AgPt6Sb (space group Fm-3m) by SG4 (remark: without LO-TO splitting) → top optical phonon 202 cm⁻¹
CsRbSe (space group P4/nmm) by TASK (remark: doubtful) → hole mass (harmonic mean over directions) 2.646 m_e